First-principles data

With r²SCAN+rVV10, we obtain for the (110) surface plane of orthorhombic ReAsSe [Pmn2$_{1}$] a surface energy of 1.35 J/m².

With r2SCAN, we obtain for the (100) surface of Zn2TiGeN4 [Pc] a surface energy of 1.80 J/m².

Calculations on Zn4GeAs2S3 [I-4m2] with r2SCAN yield a bulk modulus of 75 GPa.

With r²SCAN+DMFT at 600 K with no U on the anions, we obtain for tetragonal chromium vanadium tungsten oxide (CrVWO$_{6}$) [P4$_{2}$nm] (double counting: following, bands: r2scan, kelvin: 600, wavelength: 633) a reflectance at 633 nm by DMFT of 22 %, an absorption coefficient at 633 nm by DMFT of 9.9 per μm, a photon energy at which an insulator's absorption reaches 5 per μm by DMFT of 1.3 eV and a solar absorptance of a 200 nm film by DMFT of 76 %.

With r2SCAN, we obtain for trigonal NaCa$_{2}$C$_{6}$S$_{2}$ [P3m1] a resistivity at 300 K of a square wire 8 nm wide in r2SCAN, with any correction for spin-orbit coupling of 18.3 μΩ cm, a Drude lifetime of the electrons at 300 K in r2SCAN, with any correction for spin-orbit coupling of 40.6 fs, a phonon-limited resistivity at 77 K by Ziman's formula of 0.74 μΩ cm, a plasma energy in r2SCAN, with any correction for spin-orbit coupling of 3.44 eV, a rise of the phonon-limited resistivity with temperature at 300 K in r2SCAN, with any correction for spin-orbit coupling of 0.685 % per K and a ratio of the highest to the lowest resistivity by direction in r2SCAN, with any correction for spin-orbit coupling of 445.90.

Calculations on hexagonal intermetallic NaInSn [P6$_{3}$mc] with r2SCAN yield a net magnetic moment of 0.00 μB per atom.

Calculations on tetragonal zirconium niobium carbide (ZrNbC$_{2}$) [P4/mmm] (spin-orbit: if heavy) with r2SCAN yield a logarithmic mean energy of the phonons that couple in r2SCAN, with any correction for spin-orbit coupling of 26.7 meV, a London penetration depth without defects in r2SCAN, with any correction for spin-orbit coupling of 44 nm, a coherence length without defects in r2SCAN, with any correction for spin-orbit coupling of 58 nm, a spread of the superconducting gap over the Fermi surface in r2SCAN, with any correction for spin-orbit coupling of 77 % and a product of λ and the phonons' mean square energy in r2SCAN, with any correction for spin-orbit coupling of 1225 meV².

Calculations on orthorhombic ordered In$_{0.4}$Al$_{0.6}$As [Imm2] with r²SCANh yield a theoretical band gap of 1.93 eV.